Calculated properties

1. triclinic Ru2W (space group #2): r2SCAN (remark: without LO-TO splitting) highest optical phonon frequency at Γ 241 cm^-1
2. hexagonal Sn2Ag3Pd3 (space group #187): PBEsol bulk modulus 138 GPa
3. trigonal B3P2Sb (space group #156): r2SCAN softest optical mode frequency at q = 0 (negative if unstable) 129.5 cm^-1, average lattice thermal conductivity at 300 K 140.9 W/(m K), κ_lat ⊥ c at 300 K 172.9 W/(m K), c-axis lattice thermal conductivity at 300 K 76.97 W/(m K), orientation-averaged phonon thermal conductivity at 300 K for isotopically pure material 162.5 W/(m K)
4. BAl4Sb3As2 (space group R3m): r2SCAN+SOC DOS within ~0.2 eV of EF 0.040 states/eV per atom
5. tetragonal MnCaSrSeO6 (space group #82): HSE06 (remark: not the ground state) calculated band gap 0.00 eV
6. WO3 (space group Pbcm): HSE06 unit cell dimension a 3.905 Å, unit-cell parameter b 7.663 Å, c-axis length 7.421 Å, density 6.934 g/cm³, nearest-neighbor distance averaged over all atoms 1.786 Å, minimum first-shell coordination distance d_min of O 1.746 Å; vs experiment: WO3 (P21/c): density = 7.16 g/cm³ (crystalline, approximate)
7. orthorhombic ZrAl2O5 (space group #63), under biaxial strain of +1% in the (001) plane: evGW0@r2SCAN calculated Eg^dir 7.340 eV
8. wurtzite ZnS, shear strain of +2.25% between the [0001] and [1-100] directions: r2SCAN nearest-neighbor distance averaged over all atoms 2.331 Å, minimum first-shell coordination distance d_min of S 2.330 Å, distance from sulfur to the furthest atom in its first coordination sphere 2.338 Å